As dangling bond backed by one each of Al, Ga and In, with an O atom added, near the interface of Al2O3 on As-terminated In0.5Ga0.5As(001), bottom As-terminated (001) In0.5Ga0.5As/Al2O3 interface #2, site 0.8 Å into In0.5Ga0.5As / HSE06 hybrid DFT (remark: one site in one model; the passivant also bonds to other atoms; this method missed its lab check) / one third of the trace of the 75As hyperfine tensor A, atom with the most spin, charge state 0 450.4 MHz
interstitial H near the pseudomorphic Al0.25Ga0.75As/GaAs(001) interface, 5.6 Å into the Al0.25Ga0.75As from interface 1, bonded to 1 As + 1 Ga at charge +1, bonded to 1 Al at charge -1 / HSE06 hybrid DFT (remark: one site in one model; this method missed its lab check) / one third of the trace of the 75As hyperfine tensor A, atom with the most spin, charge state 0 309.8 MHz